w-CoO(0001) with a bridging OH density of 5.7 × 10¹⁴ cm⁻² (Co native oxide model), reaction Ru(EtCp)2 → C14H17Ru* + H* (by C-H scission, and then H2O leaves to the gas; Ru(EtCp)2 = bis(ethylcyclopentadienyl)ruthenium) at a full inhibitor layer of 3-hexyne (bound by hexyne + H* → C6H11*; 2.8 per nm²), less one molecule per cell,, supercell area 1.40 nm², p<sub>gas</sub> = 10 Pa by transition-state theory on HSE06-D3(BJ)//r2SCAN+rVV10 (remark: not checked against measurements; with estimated vibrations) => log10 of the net rate per site in s⁻¹ at 150 °C, for this reaction in the absence of competing ones -11.7, log10 of the net rate per site in s⁻¹ at 250 °C, for this reaction in the absence of competing ones -8.9, log10 of the net rate per site in s⁻¹ at 350 °C, for this reaction in the absence of competing ones -7.1
β-Si<sub>3</sub>N<sub>4</sub>(0001) surface with 6.0 Cl atoms and 6.0 NH groups per nm², reaction N-H* + HfCl4 → N-HfCl3* + HCl, 1.50 nm² periodic slab model by r2SCAN+rVV10 => Bader charge on the reacting H atom in the transition state 0.37 e, Bader charge on the reacting Hf atom in the transition state 2.43 e, Bader charge on the reacting Cl atom in the transition state -0.38 e
hydroxylated monoclinic HfO2(-111), with 2.3 terminal OH and 2.3 bridging OH per nm², reaction RuCp2 → Ru(C5H5)* + C5H5* (RuCp2 = bis(cyclopentadienyl)ruthenium), 1.31 nm² cell, gas at 10 Pa by transition-state theory on ωB97M-V//r2SCAN+rVV10 (remark: r2SCAN+rVV10 missed its lab check on sticking probabilities; the adsorbed and transition states count from slightly different forms of the surface; with estimated vibrations) => log10 of the forward rate constant from the adsorbed state (s⁻¹) at 250 °C -7.4
TiN (100), bare, reaction Mo(CO)6 → Mo(CO)5* + CO* at a full inhibitor layer of (dimethylamino)dimethyl(octyl)silane (bound by SiMe2(nOct)(NMe2) → SiC12H28N* + ½ H2; 1.1 per nm²), 1.78 nm² periodic slab model by r2SCAN+rVV10 (remark: not checked against measurements; its electronic state is in doubt) => reaction energy from the separated reactants to the adsorbed products -1.15 eV